1. RuCo6Ag3 [P3m1]: MACE-MPA-0 (machine-learned potential) (remark: without LO-TO splitting) highest zone-center phonon 241 cm-1
2. Sr4Si3O10 [I4/mmm, no. 139]: HSE06 hybrid DFT formation energy -2.88 eV/atom
3. In6N4PAs [P3m1, no. 156], -1% biaxial strain parallel to (0001): r2SCAN meta-GGA (remark: doubtful) energy relative to the unstrained cell 2.397 meV/atom
4. MnPt [Pmma, no. 51]: optB88-vdW density of states within about 0.4 eV of the Fermi level 0.641 states/eV per atom, largest spin moment on one atom 3.629 μB [measured: MnPt (ordered): ordered moment 4.3 μB (for Mn, neutron diffraction)]
5. MnFe5Al6 [P4/mmm]: DFT-LDA density of states within about 0.4 eV of the Fermi level 1.180 states/eV per atom, spin polarisation near the Fermi level -45.90 %, largest spin moment on one atom 1.988 μB
6. TiMnFe4 [F-43m, no. 216]: MS0 (remark: doubtful) magnetic moment 1.70 μB/atom
7. Y2Pd12BiAs [I4/mmm]: MS-PBEl (remark: doubtful: it includes the strain energy of another functional's geometry) formation energy -0.52 eV/atom
8. NbCo2Pt [P4/mmm, no. 123]: r2SCAN-L magnetic moment 0.22 μB/atom
9. BaAuCdGe2 [I-4m2, no. 119]: SevenNet-0 (machine-learned potential) (remark: without LO-TO splitting) highest zone-center phonon 160 cm-1
10. Pb4CdS5 [Immm, no. 71]: HSE06 hybrid DFT volume 25.3 Å³/atom
11. Ba2ScNbO6 [Amm2], -3% biaxial strain in the (010) plane: DFT (PBEsol) (remark: doubtful) mean electronic relative permittivity 5.271, long-wavelength refractive index (mean over directions) 2.296
12. PbSi4O9 [P-6c2, no. 188]: r2SCAN meta-GGA density 4.585 g/cm³, mean distance to the nearest neighbour 1.703 Å, lattice constant a 6.416 Å, lattice constant c 9.419 Å, mean distance from the Pb site to its 6 nearest neighbours 2.689 Å
13. Sr2TeSeV4O16 [C2/m, no. 12], uniaxial strain ε = +1% along [100]: MACE-MPA-0+D3(BJ) (machine-learned potential) volume 15.5 Å³/atom
14. Ti5Mo [Amm2, no. 38]: DFT (PBEsol) volume 16.2 Å³/atom
15. C28H30O2S2 [P-1, no. 2]: rVV10 lowest optical phonon at the zone centre (negative if imaginary) 38.22 cm⁻¹
16. Ti2VRuN4 [P-6m2, no. 187]: HSE06 hybrid DFT density of states within about 0.2 eV of the Fermi level 0.215 states/eV per atom